{"compound": "Sr2S2O7", "space_group": "No. 8", "method": "DFT-r2SCAN", "remark": "signs depend on the cell's orientation", "piezoelectric constant e11 [C/m²]": 0.10, "piezoelectric constant e12 [C/m²]": 0.02, "piezoelectric constant e13 [C/m²]": 0.05, "piezoelectric constant e15 [C/m²]": -0.05, "piezoelectric constant e24 [C/m²]": -0.15, "piezoelectric constant e26 [C/m²]": 0.06}
{"compound": "Al5C3N", "space_group": "P63/mmc", "system": "at 600 K", "method": "DFT-r2SCAN", "a-axis lattice thermal conductivity of a single 100 nm grain [W/(m·K)]": 7.1, "single-grain lattice thermal conductivity κl (b axis, 100 nm grain) [W/(m·K)]": 7.1, "lattice thermal conductivity κL of an individual 100 nm crystallite along the c axis [W/(m·K)]": 5.8}